{"compound": "BeCdGe2Bi4", "space_group": "I-4, No. 82", "method": "LDA", "density of states N(E) averaged over approximately EF ± 0.2 eV [states/eV per atom]": 0.143}
{"compound": "scandium iridium nickel boride (ScIr2NiB)", "space_group": "P4/mmm, No. 123", "method": "LDA", "density of states N(E) averaged over approximately EF ± 0.2 eV [states/eV per atom]": 0.168}
{"compound": "lanthanum copper silicide (La2Cu3Si)", "space_group": "Pmm2, No. 25", "method": "r2SCAN", "density of states N(E) averaged over approximately EF ± 0.2 eV [states/eV per atom]": 0.543, "shear modulus (VRH average) [GPa]": 19.94, "Young's modulus (Voigt–Reuss–Hill average) [GPa]": 55.08, "Poisson's ratio (Hill)": 0.381, "polycrystalline longitudinal sound velocity [km/s]": 4.004, "transverse sound velocity vt of the polycrystalline aggregate [km/s]": 1.756}
{"compound": "NbRhPtAg intermetallic", "space_group": "I-4m2, No. 119", "method": "r2SCAN+SOC", "density of states N(E) averaged over approximately EF ± 0.2 eV [states/eV per atom]": 0.413, "Fermi velocity averaged over the Fermi surface [10⁵ m/s]": 5.615}
{"compound": "BaAu3", "space_group": "R-3m", "method": "r2SCAN", "density of states N(E) averaged over approximately EF ± 0.2 eV [states/eV per atom]": 0.262, "Drude ħω_p (rms average over x, y and z) [eV]": 4.345, "in-plane Drude plasma frequency [eV]": 5.159, "bare c-axis plasma frequency ωp,c [eV]": 1.848, "orientation-averaged ρλ product [10⁻¹⁶ Ω m²]": 23.59, "ρ0λ within the basal plane [10⁻¹⁶ Ω m²]": 17.30}
{"compound": "Hf2S2SeTe", "space_group": "P3m1, No. 156", "system": "using the Ti2S2SeTe cell parameters", "method": "LDA", "density of states N(E) averaged over approximately EF ± 0.2 eV [states/eV per atom]": 0.299}
{"compound": "InAlBSb3", "space_group": "P3m1", "method": "MS0", "density of states N(E) averaged over approximately EF ± 0.2 eV [states/eV per atom]": 0.074}
{"compound": "manganese gallium germanide (MnGaGe)", "space_group": "P4/nmm, No. 129", "system": "-3.6% (100) biaxial strain, out-of-plane dimension fixed", "method": "HISS", "density of states N(E) averaged over approximately EF ± 0.2 eV [states/eV per atom]": 0.210, "spin polarization ratio near the Fermi energy [%]": -1.74, "largest local magnetic moment (spin contribution) [μB]": 4.051, "experiment": "unstrained MnGaGe (Cu2Sb type, P4/nmm): ordered moment = 1.66 μB (for Mn, M(I) site)"}
{"compound": "lanthanum gallium silicide (LaGaSi2)", "space_group": "P-3m1, No. 164", "method": "SCAN", "density of states N(E) averaged over approximately EF ± 0.2 eV [states/eV per atom]": 0.393}
{"compound": "strontium silver nitride (Sr6AgN)", "space_group": "C2/m, No. 12", "method": "r2SCAN+D3(BJ)", "density of states N(E) averaged over approximately EF ± 0.2 eV [states/eV per atom]": 0.750}
{"compound": "palladium nickel silicide (Pd3NiSi2)", "space_group": "P-4m2, No. 115", "method": "PBEsol", "remark": "doubtful", "density of states N(E) averaged over approximately EF ± 0.2 eV [states/eV per atom]": 0.541}
{"compound": "In5N2AsSb2", "space_group": "Cm, No. 8", "method": "PBEsol", "density of states N(E) averaged over approximately EF ± 0.2 eV [states/eV per atom]": 0.122, "shear modulus (VRH average) [GPa]": 24.77, "Young's modulus (Voigt–Reuss–Hill average) [GPa]": 65.98, "Poisson's ratio (Hill)": 0.332, "polycrystalline longitudinal sound velocity [km/s]": 3.945, "transverse sound velocity vt of the polycrystalline aggregate [km/s]": 1.979}
{"compound": "hafnium zinc nitride (Hf2ZnN)", "space_group": "P6_3/mmc, No. 194", "system": "under 6 GPa", "method": "WC", "density of states N(E) averaged over approximately EF ± 0.2 eV [states/eV per atom]": 0.419}
{"compound": "ZrIn2Zn", "space_group": "I4/mmm", "method": "r2SCAN", "density of states N(E) averaged over approximately EF ± 0.2 eV [states/eV per atom]": 0.644, "Fermi velocity averaged over the Fermi surface [10⁵ m/s]": 5.127, "Drude ħω_p (rms average over x, y and z) [eV]": 5.050, "in-plane Drude plasma frequency [eV]": 5.090, "bare c-axis plasma frequency ωp,c [eV]": 4.970, "orientation-averaged ρλ product [10⁻¹⁶ Ω m²]": 11.29}
{"compound": "Lu2AsTe", "space_group": "R-3m", "method": "AM05", "density of states N(E) averaged over approximately EF ± 0.2 eV [states/eV per atom]": 0.339, "Fermi velocity averaged over the Fermi surface [10⁵ m/s]": 6.676}
{"compound": "Hf3S2SeTe3", "space_group": "R3, No. 146", "system": "-3% (0001) biaxial strain, out-of-plane dimension fixed", "method": "r2SCAN+rVV10", "density of states N(E) averaged over approximately EF ± 0.2 eV [states/eV per atom]": 0.215}
{"compound": "Nb2Mo4IrPt intermetallic", "space_group": "Pmmm, No. 47", "method": "SCAN", "density of states N(E) averaged over approximately EF ± 0.2 eV [states/eV per atom]": 1.046}
{"compound": "WMnFeAl", "space_group": "F-43m", "system": "+2% biaxial strain in the (001) plane, other dimensions held", "method": "BEEF-vdW", "density of states N(E) averaged over approximately EF ± 0.2 eV [states/eV per atom]": 0.223, "Fermi velocity averaged over the Fermi surface [10⁵ m/s]": 2.048, "strain energy per atom [meV/atom]": 16.91, "direction-averaged in-plane stress σip (positive for tension) [GPa]": 10.43}
{"compound": "TiTa2Ru3 intermetallic", "space_group": "P4/mmm, No. 123", "method": "WC", "density of states N(E) averaged over approximately EF ± 0.2 eV [states/eV per atom]": 0.914}
{"compound": "strontium copper zinc nitride (Sr2CuZnN)", "space_group": "P4/mmm, No. 123", "method": "LDA", "density of states N(E) averaged over approximately EF ± 0.2 eV [states/eV per atom]": 0.675}
{"compound": "hafnium zirconium nitride (HfZr3N)", "space_group": "Pm-3m, No. 221", "method": "r2SCAN", "density of states N(E) averaged over approximately EF ± 0.2 eV [states/eV per atom]": 0.837, "shear modulus (VRH average) [GPa]": 77.87, "Young's modulus (Voigt–Reuss–Hill average) [GPa]": 197.6, "C11 [GPa]": 221.1, "C12 [GPa]": 102.8, "C44 [GPa]": 93.59}
{"compound": "Ni3Zn3Al", "space_group": "R-3m", "method": "WC", "remark": "doubtful", "density of states N(E) averaged over approximately EF ± 0.2 eV [states/eV per atom]": 0.352}
{"compound": "BaPdCuGa intermetallic", "space_group": "R3m, No. 160", "system": "-1.5% (0001) biaxial strain", "method": "rev-vdW-DF2", "density of states N(E) averaged over approximately EF ± 0.2 eV [states/eV per atom]": 0.616, "Fermi velocity averaged over the Fermi surface [10⁵ m/s]": 5.243, "direction-averaged in-plane stress σip (positive for tension) [GPa]": -2.083}
{"compound": "InTeS", "space_group": "Cmcm, No. 63", "method": "PBEsol+D3(BJ)", "density of states N(E) averaged over approximately EF ± 0.2 eV [states/eV per atom]": 0.236}
{"compound": "ω-Nb", "space_group": "P6/mmm, No. 191", "system": "uniaxially strained by +1.5% along [1-100]", "method": "HSEsol", "density of states N(E) averaged over approximately EF ± 0.2 eV [states/eV per atom]": 0.816, "Fermi velocity averaged over the Fermi surface [10⁵ m/s]": 5.479, "strain energy per atom [meV/atom]": 2.177, "uniaxial stress σ (positive in tension) [GPa]": 2.975}
{"compound": "AgNi2In intermetallic", "space_group": "P6_3/mmc, No. 194", "system": "using the MgNi2In cell parameters", "method": "LDA", "remark": "doubtful: the average over energy may be far from the value at the Fermi level itself, and can even change the other way", "density of states N(E) averaged over approximately EF ± 0.2 eV [states/eV per atom]": 0.651}
{"compound": "W2MoGeC4", "space_group": "P3m1, No. 156", "system": "using the W2MoSiC4 cell parameters", "method": "r2SCAN", "density of states N(E) averaged over approximately EF ± 0.2 eV [states/eV per atom]": 0.457}
{"compound": "TiIrGe", "space_group": "P-6m2", "method": "PBEsol", "density of states N(E) averaged over approximately EF ± 0.2 eV [states/eV per atom]": 0.650, "Fermi velocity averaged over the Fermi surface [10⁵ m/s]": 4.335, "shear modulus (VRH average) [GPa]": 84.42, "Young's modulus (Voigt–Reuss–Hill average) [GPa]": 223.6, "C11 [GPa]": 390.6, "C12 [GPa]": 236.7}
{"compound": "La2Cd4Zn2GaSn", "space_group": "C222", "method": "HSE03", "density of states N(E) averaged over approximately EF ± 0.2 eV [states/eV per atom]": 0.321}
{"compound": "Nb4ZnSiC2", "space_group": "P-6m2, No. 187", "method": "HSEsol", "density of states N(E) averaged over approximately EF ± 0.2 eV [states/eV per atom]": 0.321}
{"compound": "LaNiAl intermetallic", "space_group": "C2/m, No. 12", "method": "HSE06", "density of states N(E) averaged over approximately EF ± 0.2 eV [states/eV per atom]": 0.393}
{"compound": "Ba2InAl3 intermetallic", "space_group": "Cm, No. 8", "method": "HSE06", "density of states N(E) averaged over approximately EF ± 0.2 eV [states/eV per atom]": 0.085}